Computed values

Crystal  Space group  Case  Theory  Remark  Result
Ag2ZnPbSe4  I-4, No. 82  -  hybrid DFT (HSE06)  -  CBM effective mass 0.05 m₀
Ag2Cd2I3Cl3  Cm, No. 8  -  DFT-LDA  -  ΔH_f -0.8 eV/atom
Sr2ScNbO6  C2/m, No. 12  +2.4% shear strain between [001] and [010]  DFT (r2SCAN)  -  strain energy per atom 0.917 meV per atom; shear stress σ_s 1.087 GPa
MgZr  P4/nmm  -  DFT (PBEsol)  -  ab-plane ρ × λ 12.39 10⁻¹⁶ Ω m²; (ρλ)_c 21.45 10⁻¹⁶ Ω m²
Sb2S2Te  R-3m, No. 166  -  TM  doubtful  hole effective mass (harmonic mean over directions) 0.480 m₀
YP2  P6/mmm  -  DFT (r2SCAN)  -  ΔH_f -0.8 eV/atom
Zn3TiRh4  P4/mmm, No. 123  on the lattice of Al3TiRh4  vdW-DF  -  calculated energy band gap 0.0 eV
NbS  P-6m2, No. 187  -  DFT (PBEsol)  -  wavenumber of the lowest-lying optical phonon at the Brillouin zone centre (negative if imaginary) 363.5 1/cm
Li2Tl2STe3  C2, No. 5  +0.5% biaxial strain in the (001) plane  DFT (r2SCAN)  -  strain energy per atom 0.196 meV per atom; mean in-plane normal stress in the tension-positive convention 0.200 GPa
KCs4CuO2Se  P4/mmm  -  WC  doubtful  hole effective mass (harmonic mean over directions) 2.115 m₀
PtPbAsO6  P312, No. 149  -  DFT (PBEsol)  -  bulk modulus K 99 GPa
Cs2ClBr  P4/mmm, No. 123  -  DFT-LDA  -  cell volume per atom 41 A^3/atom
SrPtPdZn  R3m, No. 160  -  DFT (PBEsol)  -  cell volume per atom 21 A^3/atom
Ag5InGe  P4/mmm, No. 123  -  hybrid DFT (HSE06)  doubtful: it includes the strain energy of another functional's geometry  ΔH_f 0.1 eV/atom
InAlN2  P-4m2, No. 115  at 3 GPa  PET-MAD-S 1.6 (machine-learned potential)  doubtful  average lattice thermal conductivity at 300 K 122.5 W/mK; κ_ph(300 K) perpendicular to the c axis 138.9 W/mK; c-axis κ_lat at 300 K 89.79 W/mK; average lattice thermal conductivity of the isotopically pure crystal at 300 K 124.2 W/mK
Ti3Co2Ni3  P-62m, No. 189  -  DFT (PBEsol)  -  ΔH_f -0.3 eV/atom
Cd2LaZn3  P6/mmm  on the lattice of Mg2LaZn3  r²SCAN-L  -  D(E) averaged from about 0.2 eV below to about 0.2 eV above E_F 0.405 states/eV per atom
ZrPd3  Pm-3m, No. 221  -  DFT (r2SCAN)  -  D(E) averaged from about 0.2 eV below to about 0.2 eV above E_F 0.415 states/eV per atom; ⟨v_F⟩ 2.568 10⁵ m/s; isotropically averaged Drude plasma energy 2.616 eV; ⟨ρλ⟩ (orientational average) 38.91 10⁻¹⁶ Ω m²
CdCuAg4  C2/m, No. 12  -  hybrid DFT (HSE06)  -  cell volume per atom 17 A^3/atom
Si2CN4  Aea2, No. 41  +2.25% shear strain between [001] and [100]  hybrid DFT (HSE06)  -  calculated energy band gap 5.8 eV
BaSr3S4  P4/mmm, No. 123  -  rSCAN  doubtful  CBM effective mass 0.44 m₀
Sn2BiSbS5  R3m, No. 160  -  vdW-DF-cx  -  D(E) averaged from about 0.2 eV below to about 0.2 eV above E_F 0.139 states/eV per atom
CaSiO2S  P4mm, No. 99  -  DD-PBE0  -  calculated energy band gap 2.9 eV
Fe3Al2Pb  P-6m2, No. 187  -  AM05  -  D(E) averaged from about 0.2 eV below to about 0.2 eV above E_F 0.443 states/eV per atom; spin polarisation in the vicinity of the Fermi level -30.42 %; largest atomic spin magnetic moment 1.960 μ_B
Sr2GaO4  I4/mmm, No. 139  -  DFT (PBEsol)  -  single-crystal elastic constant C44 34.31 GPa; Poisson's ratio (Voigt–Reuss–Hill average) 0.337; longitudinal sound speed in the polycrystalline material 5.579 km s⁻¹; v_t (polycrystal) 2.768 km s⁻¹; elastic Debye temperature θ_D 389.4 K
Mg2CdZnSe4  Amm2, No. 38  -  r²SCAN+D3(BJ)  -  hole effective mass (harmonic mean over directions) 0.472 m₀
In4AlP2Sb3  R3m, No. 160  -  BEEF-vdW  -  wavenumber of the lowest-lying optical phonon at the Brillouin zone centre (negative if imaginary) 25.18 1/cm
Co3Si  Pm-3m, No. 221  -0.75% biaxial strain in the (111) plane  LDA (VWN)  -  total magnetic moment per atom 0.3 μ_B/atom
Cd2PbS2Te  I-4m2  on the lattice of Cd2HgS2Te  DD-PBE0  -  calculated energy band gap 1.7 eV
Sr2SeH2  I4/mmm, No. 139  -  LMBJ  doubtful  hole effective mass (harmonic mean over directions) 1.041 m₀
NiPdSi4  P4/mmm, No. 123  -  HSEsol  -  calculated energy band gap 0.0 eV
YSi2  P6/mmm  +3.6% uniaxial strain along [1-100]  DFT (r2SCAN)  -  D(E) averaged from about 0.2 eV below to about 0.2 eV above E_F 0.453 states/eV per atom; ⟨v_F⟩ 7.630 10⁵ m/s; uniaxial tensile stress (negative in compression) -1.823 GPa